adsorbed AlH₃(N(CH₃)₃) on CoAl(110) with mixed Al/Co termination and a precoverage of 3.3 CH₂CHCH₂ per nm², 0.91 nm² cell / rev-vdW-DF2 / d(Al_ads–Co_surf), shortest 2.37 Å / shortest Al_ads–Al_surf distance 2.62 Å / d(H_ads–Co_surf), shortest 1.56 Å / internal Al-N bond length of the adsorbate 2.10 Å / maximum C–N bond distance in the adsorbate 1.49 Å / maximum Al–H bond distance in the adsorbate 1.81 Å